With GGA-PBEsol, we obtain for TiCoZn in Cmcm a volume of 13.0 Å³/atom.
With r²SCAN, we obtain for ZrTa7 in P4/mmm a density of 15.18 g/cm³, a mean distance to the nearest neighbour of 2.871 Å, a lattice constant a of 4.712 Å, a lattice constant c of 6.691 Å and a mean distance from the Zr site to its 8 nearest neighbours of 2.927 Å.
With SevenNet-l3i5 (machine-learned potential), we obtain for CsRbOsO2F4 in Cm a volume of 18.9 Å³/atom.
Calculations on Al8P4As3Sb in P3m1 (-0.75% uniaxial strain along [11-20]) with r2SCAN+SOC yield a volume of 22.3 Å³/atom.
Calculations on BeZnSe2 in R3m (uniaxially strained by +3% along [0001]) with GGA-PBEsol yield a volume of 19.9 Å³/atom.
Calculations on HfSnO4 in P2_1/c with r²SCAN (remark: doubtful: two programs disagree under PBEsol) yield a mean lattice thermal conductivity at 300 K of 19.70 W/(m K) and a mean lattice thermal conductivity at 300 K with a single isotope of each element of 20.00 W/(m K).
With DFT-LDA, we obtain for Ti2TaSi3 in P2/m (remark: doubtful: it includes the strain energy of another functional's geometry) a formation energy of -0.46 eV/atom.
Calculations on NbIr3Si4 in R3 with TM yield a density of states within about 0.2 eV of the Fermi level of 0.418 states/eV per atom.